Computed values

1. transition state of the gas-phase reaction MoO2(acac)2 + cyclo[NHSiH2NHSiH2] → MoO2(cyclo[NSiH2NHSiH2])(acac) + Hacac, singlet path; second reactant: a molecular model of a silazane ring of two Si; surface modeled: silicon nitride; Hacac: acetylacetone (enol), acac: acetylacetonate: ωB97X-V Mo-O distance (breaking bond) 2.21 Å, Mo-O Mayer bond order (breaking bond) 0.41, H-N distance (breaking bond) 1.33 Å, H-N Mayer bond order (breaking bond) 0.34, Mo-N distance (forming bond) 2.07 Å, Mo-N Mayer bond order (forming bond) 0.72
2. reactant complex of the gas-phase silylation MoO2(acac)2 + SiHCl3 → MoO2(SiCl3)(acac) + Hacac, singlet; Hacac: acetylacetone (enol), acac: acetylacetonate: ωB97X-D3(BJ) Mo-O distance (bond that the reaction breaks) 2.00 Å, Mo-O Mayer bond order (bond that the reaction breaks) 0.96, H-Si distance (bond that the reaction breaks) 1.46 Å, H-Si Mayer bond order (bond that the reaction breaks) 0.95, Mo-Si distance (bond that the reaction forms) 4.34 Å, Mo-Si Mayer bond order (bond that the reaction forms) 0.00
3. gas-phase protolysis MoO2(acac)2 + H2O2 → MoO2(acac)(OOH) + Hacac, Hacac: acetylacetone (enol), acac: acetylacetonate: ωB97X-D3(BJ) Mo-O distance (new bond in the first product) 1.94 Å, Mo-O Mayer bond order (new bond in the first product) 1.07, Hirshfeld charge on the Mo in the first product 0.93 e, H-O distance (new bond in the second product) 1.01 Å, H-O Mayer bond order (new bond in the second product) 0.86
4. gas-phase reaction MoO2(acac)2 + Si(NH2)3 → MoO(acac)2 + Si(O)(NH2)3, second reactant: a molecular model of a K centre, which is a threefold Si with an unpaired electron; surface modeled: silicon nitride; acac: acetylacetonate: ωB97X-D3(BJ) Mo-O distance (reacting bond in the first reactant) 1.67 Å, Mo-O Mayer bond order (reacting bond in the first reactant) 2.04, Hirshfeld charge on the Mo in the first reactant 0.93 e
5. the reactant complex of the gas-phase protolysis MoO2(acac)2 + HCOOH → MoO2(HCOO)(acac) + Hacac, singlet; Hacac: acetylacetone (enol), acac: acetylacetonate: ωB97X-D3(BJ) Mo-O distance (bond that the reaction breaks) 2.00 Å, Mo-O Mayer bond order (bond that the reaction breaks) 0.87, H-O distance (bond that the reaction breaks) 1.00 Å, H-O Mayer bond order (bond that the reaction breaks) 0.89, Mo-O distance (bond that the reaction forms) 4.18 Å, Mo-O Mayer bond order (bond that the reaction forms) 0.00
6. MoO(OH)3Cl + H2O → MoO(OH)4 + HCl (gas-phase protonolysis): ωB97X-D3(BJ) Mo-O distance (new bond in the first product) 1.87 Å, Mo-O Mayer bond order (new bond in the first product) 1.03, Hirshfeld charge on the Mo in the first product 1.03 e, H-Cl distance (new bond in the second product) 1.28 Å, H-Cl Mayer bond order (new bond in the second product) 0.99
7. the gas-phase protolysis MoH2Cp2 + CH3CH(CH3)OH → MoH(CH3CH(CH3)O)Cp2 + H2: ωB97X-D3(BJ) Mo-O distance (new bond in the first product) 2.03 Å, Mo-O Mayer bond order (new bond in the first product) 0.75, Hirshfeld charge on the Mo in the first product 0.49 e, H-H distance (new bond in the second product) 0.76 Å, H-H Mayer bond order (new bond in the second product) 1.00